Computed values

r²SCAN+D3(BJ) predicts that Zn2Cu2La (No. 139) has a ΔE_f of -0.2 eV per atom.
DFT-HSE06 gives WVP2 (No. 26) a ΔE_f of -0.7 eV per atom.
MACE-MPA-0 (machine-learned potential) predicts that Pt2MgSi2 (No. 12) has a ΔE_f of -0.7 eV per atom.
DFT-PBEsol predicts that Ge3C (No. 156) has a ΔE_f of 1.0 eV per atom.
DFT-PBEsol predicts that Ga2In4P3Sb3 (No. 25) has a ΔE_f of -0.1 eV per atom.
rVV10 gives Pd2Te2IBr3 (No. 6) a ΔE_f of -0.5 eV per atom.
DFT-HSE06 predicts that YAgSn (P-6m2) (remark: doubtful: it includes the strain energy of another functional's geometry) has a ΔE_f of -0.6 eV per atom.
OFR2 gives AuRbCsI (No. 216) a ΔE_f of -1.0 eV per atom.
vdW-DF2 predicts that SnIn2F4 (No. 139) has a ΔE_f of -2.2 eV per atom.
PET-MAD-S 1.6 (machine-learned potential) gives AlMoTa2N2 (No. 129) a ΔE_f of -0.8 eV per atom.
DFT-PBEsol predicts that PdV2N (No. 166) has a ΔE_f of -0.8 eV per atom.
LAK predicts that CdBeSe2 (No. 26) (remark: doubtful: it includes the strain energy of another functional's geometry) has a ΔE_f of -0.8 eV per atom.